First-principles data

- F8KNaY2 in Pmmm: r2SCAN meta-GGA Bader partial charge averaged over K sites 0.88 e, Bader partial charge averaged over Na sites 0.92 e, Bader partial charge averaged over Y sites 2.42 e, Bader partial charge averaged over F sites -0.83 e
- Ni2Rh in C2/c: r2SCAN meta-GGA EFG V_zz (Rh) -1.64 ×10²¹ V/m², η_Q(Rh) 0.16